MgZnO2 (C2/m) (+1.5% biaxial strain in the (001) plane) was studied in DFT-PBEsol, where its average volume per atom equals 9.7 Å³/atom.